We ran r2SCAN on Co3Y2Si5(110) (space group Ibam) (top layer a half-occupied layer of Y, then 2 Si) and found that its vacuum work function is 3.95 eV.